Computed values

1. interstitial H near the interface of pseudomorphic In0.5Ga0.5P on GaAs(001), 0.4 Å into the GaAs from interface 1, bonded to 1 P at charge +1, bonded to 1 Ga at charge -1: TASK (remark: one site in one model; a metastable level in HSE06; its depth differs with its charge; the same calculation in HSE06 missed its lab check) 0/-1 CTL relative to the GaAs VBM 0.35 eV